First-principles data

Ti4ZnSi7 (titanium zinc silicide) (#119) | r2SCAN | permittivity at 633 nm (ε1) 10 | permittivity at 633 nm (ε2) 24
Ba-Pt-In compound Ba2Pt2In (#71) | r2SCAN | permittivity at 633 nm (ε1) -1.4 | permittivity at 633 nm (ε2) 13
HgSn3SbAs (P21/m) | r2SCAN+rVV10 | permittivity at 633 nm (ε1) -29 | permittivity at 633 nm (ε2) 24
Zr-Rh compound Zr4Rh (#87) | r2SCAN | permittivity at 633 nm (ε1) -5.6 | permittivity at 633 nm (ε2) 22
Pt-Cu-Au compound Pt6Cu5Au (#71) | r2SCAN | permittivity at 633 nm (ε1) -12 | permittivity at 633 nm (ε2) 18
Li-Mg-Cd compound Li4MgCd3 (#115) | r2SCAN | permittivity at 633 nm (ε1) -10 | permittivity at 633 nm (ε2) 2.3
Sc3NiB7 (scandium nickel boride) (#63) | r2SCAN | permittivity at 633 nm (ε1) 4.3 | permittivity at 633 nm (ε2) 13
Sr2Zn4Ge3Bi (#115) | r2SCAN | permittivity at 633 nm (ε1) 11 | permittivity at 633 nm (ε2) 22
NbAlB (niobium aluminum boride) (#63) | r2SCAN | permittivity at 633 nm (ε1) 15 | permittivity at 633 nm (ε2) 13
Hf2IrN2 (hafnium iridium nitride) (#139) | r2SCAN | permittivity at 633 nm (ε1) 5.5 | permittivity at 633 nm (ε2) 5.2
YCuGa (P-6m2) | r2SCAN | permittivity at 633 nm (ε1) -6.1 | permittivity at 633 nm (ε2) 14
Sc-Zr-Pd compound ScZr3Pd12 (#123) | r2SCAN | permittivity at 633 nm (ε1) 34 | permittivity at 633 nm (ε2) 40